DFT results

NaTh2S3 (P6_3/mmc) / r2SCAN / modulus of rigidity 30 GPa / Young modulus 79 GPa
(100) Fe7N2 surface (C222_1) / r2SCAN / surface energy 2.0 J m-2
Na2Mg2NiGa4Al18Ti2O41 (Cm) / r2SCAN (remark: the magnetic order is undecided) / largest local moment 1.61 μB / saturation magnetic polarisation J_s 0.00 T / energy gain of the FM state over the most stable alternative spin configuration -3 meV per magnetic atom
Mg2Zr (P-3m1), interstitial H / r2SCAN (remark: in a cell of 18 atoms) / binding energy of a single interstitial H atom 0.66 eV / volume change on inserting one H atom 2.6 Å^3
HfTi3N4 (Cmmm) / r2SCAN / formation energy from the elements -1.9 eV per atom
K4Na2(O2)3 (Pbca) / HSE06+D3 / formation energy from the elements -1.1 eV per atom
SrNi2Pt3 (P6/mmm) / r2SCAN / bulk modulus B_0 154 GPa
(010) Ti2Ta2O9 surface (C2/c) / r2SCAN / surface energy 1.1 J m-2
Ti2ReNi2Ga (P-3m1) / r2SCAN / formation energy from the elements -0.5 eV per atom
Rb2TiO3 (Cmce) / r2SCAN / volume per atom 20 Å^3/atom
CuAs11S12Br12 (P1) / HSE06+D3 (remark: the magnetic order is undecided) / net magnetic moment μ 0.1 μB/atom
Sc4TaC4 (C2/m), element: C, hole: whole / r²SCAN, with a whole hole / full-core-hole (FCH) C 1s photoabsorption cross section at the lowest-energy peak 2.132 Mb
LiLa7Ta7IO32 (P1), (100) surface / r2SCAN / surface energy 0.8 J m-2
ZnSn5(PO4)6 (R3) / HSE06 / calculated energy band gap 5.1 eV
Gd25Rh53 (P-6m2) / r2SCAN (remark: the magnetic order is undecided) / net magnetic moment μ 2.2 μB/atom
TlAcS2 (R-3m) / r²SCAN+rVV10 / density 6.67 g/cm3 / crystal binding energy relative to isolated atoms 4.79 eV per atom
Ca2Ag5 (Ibam) / r2SCAN / calculated energy band gap 0.0 eV
isoferroplatinum (FePt3) / r2SCAN / bulk modulus B_0 250 GPa
(100) Sc6Pd16Ge7 surface (Fm-3m) / r2SCAN / surface energy 1.5 J m-2
(211) Li4Ir7As6 surface (Im-3m) / r2SCAN / adsorption energy of intact CH4 (r²SCAN) -0.18 eV
TaAg6Al2 (P4/nmm) / r2SCAN / density 9.64 g/cm3 / decomposition energy (negative if stable) 62 meV/atom / crystal binding energy relative to isolated atoms 3.64 eV per atom / DOS at E_F 0.31 per eV per atom
RhIrCu2 (P4mm) / r2SCAN / density 13.67 g/cm3 / decomposition energy (negative if stable) 55 meV/atom / crystal binding energy relative to isolated atoms 5.03 eV per atom / DOS at E_F 0.80 per eV per atom
Ti6BN3 (P2_1/m) / r2SCAN (remark: the magnetic order is undecided) / net magnetic moment μ 0.0 μB/atom
MgCd2ZnTe4 (P-4m2) / HSE06 / calculated E_g^dir 2.01 eV
BaHf2SnSe2S4 (Pmn2_1) / r²SCAN+rVV10 / formation energy from the elements -1.6 eV per atom
Ra2Pa2O7 (Fd-3m) / r2SCAN / density 8.42 g/cm3 / decomposition energy (negative if stable) 79 meV/atom / crystal binding energy relative to isolated atoms 6.78 eV per atom
Th2Pd2Sn (P4/mbm) / LDA / bulk modulus B_0 125 GPa
Ba2La3As3S2 (I4/mmm) / r²SCAN+rVV10 / bulk modulus B_0 60 GPa
Sc3SiB5 (Cmcm), element: Si / r2SCAN / γ (most stable face and termination) 0.47 J m-2 / Φ (lowest-energy face, lowest-energy termination) 5.17 eV / Si fraction of the lowest-energy surface in top view 93 %
ordered Mg0.25Zn0.75Te (I-42m) / a fit to the RPA's screening (on r²SCAN's bands) / range-separation parameter of the model dielectric function 1.14 Å⁻¹
LiScC (F-43m) / r2SCAN / volume per atom 12 Å^3/atom
Ba21OSe6S8F12 (Cm) / r2SCAN / bulk modulus B_0 43 GPa